Simulation summary

Calculations on Mo₂Co₃Si Laves phase with GGA-PBEsol yield a density ρ of 9.38 g/cm3, a formation energy with respect to competing phases of -37 meV/atom and a Fermi-level density of states of 1.19 per eV per atom.
With r2SCAN+rVV10, we obtain for C₄H₇AsO₂S₂ [P2₁2₁2₁] a density ρ of 2.12 g/cm3, a formation energy with respect to competing phases of 168 meV/atom and an atomisation energy per atom of 4.20 eV/atom.
Calculations on gamma-MoC [P-6m2] with r2SCAN meta-GGA yield a density ρ of 8.67 g/cm3, a formation energy with respect to competing phases of -59 meV/atom, an atomisation energy per atom of 6.78 eV/atom and a Fermi-level density of states of 0.19 per eV per atom. In experiments on MoC (P-6m2), the density is 8.774 g/cm³ (WC type, 298 K, theoretical, from lattice constants).
Calculations on YAlGeO₅ [Pbam] with r2SCAN meta-GGA yield a density ρ of 5.27 g/cm3, a formation energy with respect to competing phases of -19 meV/atom and an atomisation energy per atom of 6.24 eV/atom.
With r2SCAN+rVV10, we obtain for LiBeP [P4/nmm] a density ρ of 2.00 g/cm3, a formation energy with respect to competing phases of -129 meV/atom and an atomisation energy per atom of 3.69 eV/atom. When it is measured, the density is 1.98 g/cm³ (anti-PbFCl type).
With r2SCAN+rVV10, we obtain for AgCuHgGeSe₄ [I-4] a density ρ of 6.47 g/cm3, a formation energy with respect to competing phases of 12 meV/atom and an atomisation energy per atom of 3.12 eV/atom.
With r2SCAN meta-GGA, we obtain for V₈Be [I4/mmm] a density ρ of 5.99 g/cm3, an atomisation energy per atom of 4.58 eV/atom and a Fermi-level density of states of 1.09 per eV per atom.
Calculations on BaBeSiO4 [Cm] with r2SCAN meta-GGA yield a density ρ of 4.14 g/cm3, a formation energy with respect to competing phases of 8 meV/atom and an atomisation energy per atom of 6.31 eV/atom.